tetragonal CuHfN₂ in I4₁/amd, No. 141 by AM05 (remark: doubtful: it includes the strain energy of another functional's geometry) => E_f -0.73 eV per atom
monoclinic sodium pyrosilicate in C2/m, No. 12 by HSE06 hybrid DFT (remark: doubtful: it includes the strain energy of another functional's geometry) => E_f -2.18 eV per atom; vs measured: Na6Si2O7 (phase not stated): formation enthalpy -3583 kJ/mol, or -2.4755 eV/atom (298 K)
TiOsPb in Cmcm by DFT (PBEsol) => E_f 0.28 eV per atom
tetragonal CaCo₂Ga₂ in I4/mmm, No. 139 by HSE06 hybrid DFT => E_f -0.03 eV per atom
tetragonal TaRhAl₅ in P4/mmm, No. 123 by r2SCAN meta-GGA => E_f -0.48 eV per atom
tetragonal NbPt₈ in I4/mmm, No. 139 by MACE-MPA-0 (machine-learned potential) => E_f -0.38 eV per atom
Ta3Mo5 in Imm2 by DFT (PBEsol) => E_f -0.15 eV per atom
Sb2O5 in C2/c by r2SCAN meta-GGA => E_f -1.49 eV per atom; vs measured: formation enthalpy -971.9 kJ/mol (298 K)
1T-molybdenum diselenide by r2SCAN meta-GGA (remark: doubtful: it includes the strain energy of another functional's geometry) => E_f -0.48 eV per atom; vs measured: MoSe2 (P63/mmc): formation enthalpy -234.4 kJ/mol, or -0.8098 eV/atom (298 K, fluorine combustion calorimetry)
tetragonal LaPdGa₂Si in I4mm, No. 107 by SCAN (remark: doubtful: it includes the strain energy of another functional's geometry) => E_f -0.83 eV per atom
rhombohedral Co₂Pt₃Cu₂ in R3m, No. 160 by rMS-RPBEl (remark: doubtful: it includes the strain energy of another functional's geometry) => E_f -0.04 eV per atom
hexagonal ScAl₃C₃ in P6₃/mmc, No. 194 by HSE06 hybrid DFT => E_f -0.49 eV per atom
triclinic ZnIn₃AsTe₄ in P1, No. 1 by DFT (PBEsol) => E_f -0.28 eV per atom
IrPtNi2Al4 in R-3m by r2SCAN meta-GGA => E_f -0.85 eV per atom
triclinic Pt₂S₃Te in P1̄, No. 2 by HSE06+D3(BJ) (remark: doubtful: it includes the strain energy of another functional's geometry) => E_f -0.45 eV per atom
ScSn2TaO6 in Fm-3m by DFT-LDA (remark: doubtful: it includes the strain energy of another functional's geometry) => E_f -2.55 eV per atom
tetragonal Ba₂AgHg₄Sb₃ in P4̄m2, No. 115 by HSE06 hybrid DFT (remark: doubtful: it includes the strain energy of another functional's geometry) => E_f -0.43 eV per atom
Y2SSe2 in R3m by r2SCAN+D3(BJ) => E_f -2.23 eV per atom
trigonal nickel disulfide in P3̄m1, No. 164 by HSE06+D3(BJ) (remark: doubtful: it includes the strain energy of another functional's geometry) => E_f -0.38 eV per atom; vs measured: NiS2 (Pa-3): formation enthalpy -34 kcal/mol, or -0.491 eV/atom (298 K)
Cs3SF in Pm-3m by HSE06 hybrid DFT => E_f -1.64 eV per atom
C-type lutetium pyrosilicate by r2SCAN meta-GGA => E_f -3.52 eV per atom
tetragonal Ba₂IrRhAs₂F₂ in P4̄m2, No. 115 by r2SCAN meta-GGA => E_f -2.12 eV per atom
rhombohedral BaCa₂Zn₂MgCd in R3m, No. 160 by HSE06 hybrid DFT => E_f -0.13 eV per atom
trigonal Mg₂SiSe₄ in P3̄m1, No. 164 by DFT (PBEsol) => E_f -0.89 eV per atom
tetragonal Ti₂TaFe in I4/mmm, No. 139 by r2SCAN meta-GGA (remark: doubtful: it includes the strain energy of another functional's geometry) => E_f -0.02 eV per atom
monoclinic Si₅Ge₆C in Pm, No. 6 by HSE06 hybrid DFT => E_f 0.20 eV per atom
triclinic C₆H₁₄AuN₄O₁₂ in P1̄, No. 2 by vdW-DF-C09 (remark: doubtful: it includes the strain energy of another functional's geometry) => E_f -0.83 eV per atom
C8H18N2S4 in C2/m by DFT (PBEsol) (remark: doubtful: it includes the strain energy of another functional's geometry) => E_f -0.15 eV per atom
hexagonal tungsten telluride in P6₃mc, No. 186 by rev-vdW-DF2 => E_f 0.13 eV per atom; vs measured: WTe2 (Pmn21): formation enthalpy -38 kJ/mol, or -0.131 eV/atom (single crystal, 298.15 K, fluorine combustion calorimetry)
Ca2MgS3 in P-3m1 by BLYP => E_f -2.01 eV per atom
MgLa2GeO6 in R-3 by HSE06 hybrid DFT => E_f -3.01 eV per atom
CuCAsS in R3m by HSE06 hybrid DFT => E_f 0.67 eV per atom